Al-site S at the coincidence interface of IrAl(110) on O-terminated α-quartz SiO2(0001), 1 solute per 1.27 nm², 10:6 surface unit cell match, twist angle 0°, SiO2 strain 1.4% and -0.6% by r2SCAN (remark: not checked against measurements; an idealized interface, with no sites tried inside the SiO2; the partner has distorted; the host has moments that may be an artifact; the conductor would break within itself first; the fracture surfaces are metastable; the bare oxygen-rich face may have a lower form) → free-surface segregation energy from a substitutional site in bulk IrAl (negative if bound) (solute on the IrAl fracture surface) -6.20 eV
W substituting for Ir at the Σ5 (310)[001] symmetric tilt grain boundary in IrAl with the CsCl structure, area per solute atom of 0.85 nm² by r2SCAN (remark: not checked against measurements) → free-surface segregation energy from a substitutional site in bulk IrAl (negative if bound) (solute left where the cleavage finds it) 0.95 eV